Within DFT-r2SCAN, NaGeTaO5 [C2/c] is found to have a compression modulus of 91 GPa.